Simulation summary

We ran DFT-HSE06 on TmPbTlCl6 (space group P-31c) (remark: 4f levels left out) and found that its theoretical band gap with spin-orbit coupling is 4.24 eV and its theoretical least direct gap with spin-orbit coupling is 4.27 eV.

When RbAc2IrO8 (space group P2/m) is calculated with DFT-r2SCAN, the theoretical band gap with spin-orbit coupling is 0.06 eV.

When DyLa2Tl3Te6 (space group C2/m) is calculated with DFT-HSE06 (remark: 4f levels left out), the theoretical band gap with spin-orbit coupling is 1.10 eV and the theoretical least direct gap with spin-orbit coupling is 1.70 eV.

We ran DFT-HSE06 on Bi2DyNa3S6 (space group C2/m) (remark: 4f levels left out) and found that its theoretical band gap with spin-orbit coupling is 2.13 eV and its theoretical least direct gap with spin-orbit coupling is 2.32 eV.

When K3Tm3NpS8 (space group R-3m) is calculated with r2SCAN+rVV10 (remark: 4f levels left out), the theoretical band gap with spin-orbit coupling is 1.34 eV.

We ran DFT-r2SCAN on CuErPbSe3 (space group Pnma) (remark: 4f levels left out) and found that its theoretical band gap with spin-orbit coupling is 1.05 eV and its theoretical least direct gap with spin-orbit coupling is 1.34 eV.

When BiTbCl6 (space group C2) is calculated with r2SCAN+rVV10 (remark: 4f levels left out), the theoretical band gap with spin-orbit coupling is 3.31 eV and the theoretical least direct gap with spin-orbit coupling is 3.38 eV.

When IrCsHF6 (space group P1) is calculated with DFT-r2SCAN, the theoretical band gap with spin-orbit coupling is 0.82 eV.

We ran DFT-r2SCAN on AuCo3La3 (space group P2_1/m) and found that its theoretical band gap with spin-orbit coupling is 0.00 eV.

We ran DFT-r2SCAN on NpPaRb2O6 (space group P4/mmm) and found that its theoretical band gap with spin-orbit coupling is 0.32 eV.

When PuRb6O6 (space group R-3) is calculated with DFT-r2SCAN, the theoretical band gap with spin-orbit coupling is 1.28 eV.

We ran r2SCAN+rVV10 on BiTbTl2S4 (space group P2/m) (remark: 4f levels left out) and found that its theoretical band gap with spin-orbit coupling is 0.52 eV and its theoretical least direct gap with spin-orbit coupling is 0.89 eV.

When Bi2ErNa3Se6 (space group C2/m) is calculated with r2SCAN+rVV10 (remark: 4f levels left out), the theoretical band gap with spin-orbit coupling is 1.48 eV and the theoretical least direct gap with spin-orbit coupling is 1.74 eV.

When PuNa2GeS4 (space group P2/m) is calculated with DFT-r2SCAN, the theoretical band gap with spin-orbit coupling is 0.46 eV.

When NpCo2Cl8 (space group C2/c) is calculated with r2SCAN+U+rVV10, the theoretical band gap with spin-orbit coupling is 1.30 eV.

We ran GW (G0W0@r2SCAN) on LaO3 (space group Cmcm) and found that its theoretical band gap with spin-orbit coupling is 1.58 eV.

When Cr3Co3Te2O16 (space group Cm) is calculated with DFT-HSE06, the theoretical band gap with spin-orbit coupling is 1.31 eV.

When UPm3K3S8 (space group R-3m) is calculated with r2SCAN+rVV10 (remark: 4f levels left out), the theoretical band gap with spin-orbit coupling is 0.77 eV.

We ran r2SCAN+rVV10 on AgBa4I5 (space group Immm) and found that its theoretical band gap with spin-orbit coupling is 0.00 eV.

We ran r2SCAN+rVV10 on Pu2AgK2S6 (space group C2/m) and found that its theoretical band gap with spin-orbit coupling is 0.13 eV.

When Ba3Au2 (space group R-3) is calculated with DFT-r2SCAN, the theoretical band gap with spin-orbit coupling is 0.00 eV.

When BiErNa2S4 (space group P2/m) is calculated with DFT-HSE06 (remark: 4f levels left out), the theoretical band gap with spin-orbit coupling is 2.23 eV and the theoretical least direct gap with spin-orbit coupling is 2.35 eV.

We ran DFT-HSE06 on a random alloy of CdSnAs0.75P1.25 (space group I-42d) and found that its theoretical band gap with spin-orbit coupling is 0.80 eV.

When IrF4 (space group Cmce) is calculated with r2SCAN+rVV10, the theoretical band gap with spin-orbit coupling is 0.47 eV.